adsorbate-free Ta (110) facet, surface Ta atom (bonded to H and 10 Ta, and to C of the adsorbate; 0.1 Å above the adsorbate-free surface's top heavy atom; one of 3 alike) beside reacted InMe3 (split into CH3In (on Ta) and 2 × CH3 (on Ta)), coverage 0.81 per nm² by PBEsol ΔSCF on r2SCAN+rVV10 geometries (remark: its lab check passed, but had no case like this; other products may be lower) → core-level Ta 4f7/2 binding energy (from the Fermi level, calibrated to one measured line) 22.02 eV, core-level Ta 4f7/2 binding-energy shift (relative to the substrate's own line) 0.45 eV
bare, distorted (100) surface of cubic TaN, surface Ta atom (bonded to 5 N, and to N of the adsorbate; 0.6 Å below the adsorbate-free surface's top heavy atom; one of 2 alike) beside intact adsorbed N2H4, coverage 0.65 per nm² by PBEsol ΔSCF on r2SCAN+rVV10 geometries (remark: its lab check passed, but had no case like this; the thin slab distorts; the surface is metastable, as it has a lower form; the slab is probably too thin, so it may be 0.4 eV off; its calibration, in a metal, may not carry over) → core-level Ta 4f7/2 binding energy (from the Fermi level, calibrated to one measured line) 23.63 eV
a-HfO$_{2}$ (6.7 F/nm²), Ta atom (bonded to 5 Cl, and to F of the surface) of intact adsorbed TaCl5, coverage 0.84 per nm² by HSE06 ΔSCF on r2SCAN+rVV10 geometries (remark: its lab check passed, but had no case like this; one small patch, and a learned potential made the glass; the surface is metastable, as it has a lower form; its calibration, in a metal, may not carry over; less sure, as electrons probably drifted into a level that the hole pulls down; less sure for a transition metal in a compound) → core-level Ta 4f7/2 binding energy (from the vacuum level of the adsorbate-free surface, calibrated to one measured line) 33.70 eV
clean β-Ga$_{2}$O$_{3}$(010) surface, Ta atom (in Cl4Ta; bonded to 4 Cl, and to 2 O of the surface) of reacted TaCl5 (split into Cl4Ta (on Ga and O) and Cl (on Ga)), coverage 0.73 per nm² by r2SCAN ΔSCF on r2SCAN+rVV10 geometries (remark: its lab check passed, but had no case like this; the surface is metastable, as it has a lower form; its calibration, in a metal, may not carry over; other products may be lower; less sure, as electrons probably drifted into a level that the hole pulls down; less sure for a transition metal in a compound) → core-level Ta 4f7/2 binding energy (from the vacuum level of the adsorbate-free surface, calibrated to one measured line) 32.47 eV